Calculations on a (11-20)-oriented Al2PAs surface (space group P3m1, no. 156) (film thickness 9.8 Å) with DFT (r2SCAN) yield an EA of 3.8 eV.